Crystal  Space group  Case  Functional  Sn Mössbauer isomer shift with respect to CaSnO3 or SnO2 [mm/s]  Sn Mössbauer ΔEQ [mm/s]  EFG tensor eigenvalue Vzz for Sn [×10²¹ V/m²]  Asymmetry parameter of the electric field gradient at Sn
Ti2AuSn  P4/mmm  119Sn Mössbauer spectrum  r2SCAN  1.59  1.28  -15.5  0.00
TiRhPdSn  I-4m2  119Sn Mössbauer spectrum  r2SCAN  1.34  -0.55  6.64  0.00
Ba2SnS4  Ama2  119Sn Mössbauer spectrum  r2SCAN+rVV10  1.28  -0.29  3.44  0.14
Ca7SnN6  Ibam  119Sn Mössbauer spectrum  r2SCAN  0.96  -0.92  11.0  0.26
Mg2Rh5SnB2  P4/mbm  119Sn Mössbauer spectrum  r2SCAN  1.35  -1.09  13.2  0.00
LaPd4CuSn2  R-3m  119Sn Mössbauer spectrum  r2SCAN  1.60  -0.47  5.65  0.00
Tl4SnSe4  P21/c  119Sn Mössbauer spectrum  r2SCAN+rVV10  1.57  0.13  -1.36  0.83
Cr2Ti3Sn(PO4)6  P1  119Sn Mössbauer spectrum  r2SCAN  -0.21  0.49  -5.68  0.49
Sr2MgSn6  P-3m1  119Sn Mössbauer spectrum  r2SCAN  2.34  0.99  -10.6  0.91
NiSnF4  P-1  119Sn Mössbauer spectrum  r2SCAN  3.84  1.54  -18.4  0.28
Ba3Ir4Sn4  I-43m  119Sn Mössbauer spectrum  r2SCAN  1.78  1.26  -15.2  0.00
Ni2SnTe2  P63/mmc  119Sn Mössbauer spectrum  r2SCAN+rVV10  1.95  -1.20  14.5  0.00